Simulation summary

compound; space group; case; method; remark; result
zincblende ZnSe; F-43m; interstitial silicon atom, using elemental reference phases for the atomic chemical potentials; r²SCAN with HSE06 band edges; "a lower state may be missing; not checked against measurements"; "defect formation energy at mid-gap 3.93 eV; most stable charge state with the Fermi level at midgap 2 e"
CuAu-ordered GaAlAs2; P-4m2; gadolinium incorporated on the aluminum sublattice, ordered alloy, chemical potentials referenced to the elemental phases; rev-vdW-DF2 with HSE06 band edges; "the guest's 4f shell is frozen; not checked against measurements"; "defect formation energy at mid-gap 0.39 eV; most stable charge state with the Fermi level at midgap 0.00 e"
rhombohedral YOF; -; silicon incorporated on the yttrium sublattice, using elemental reference phases for the atomic chemical potentials; HSE; "a hybrid suits this metal reservoir poorly; not checked against measurements"; "defect formation energy at mid-gap 3.41 eV; most stable charge state with the Fermi level at midgap 1 e; formation energy E_f of the defect with charge +1 for a Fermi level at the top of the valence band 0.09 eV"
α-GeTe; R3m; silicon incorporated on the germanium sublattice, using elemental reference phases for the atomic chemical potentials; rev-vdW-DF2 with HSE06 band edges; not checked against measurements; "defect formation energy at mid-gap 0.62 eV; most stable charge state with the Fermi level at midgap 0.00 e"
2H-WSe2; P6_3/mmc; barium incorporated on the tungsten sublattice, using elemental reference phases for the atomic chemical potentials; rev-vdW-DF2 with HSE06 band edges; not checked against measurements; "defect formation energy at mid-gap 4.26 eV; most stable charge state with the Fermi level at midgap -1 e"
cristobalite-like GeSe2; I-42d; iron incorporated on the germanium sublattice, using elemental reference phases for the atomic chemical potentials; rev-vdW-DF2 with HSE06 band edges; not checked against measurements; "defect formation energy at mid-gap 0.92 eV; most stable charge state with the Fermi level at midgap -1 e"
diamond cubic Si; Fd-3m; Sb on Si's site, with the pure elements as reservoirs; HSE; not checked against measurements; "defect formation energy at mid-gap 0.64 eV; most stable charge state with the Fermi level at midgap 1 e; formation energy E_f of the defect with charge +1 for a Fermi level at the top of the valence band 0.07 eV"
rutile TiO2; P42/mnm; Li on Ti's site, with the pure elements as reservoirs; r²SCAN with HSE06 band edges; not checked against measurements; "defect formation energy at mid-gap 5.91 eV; most stable charge state with the Fermi level at midgap -3 e"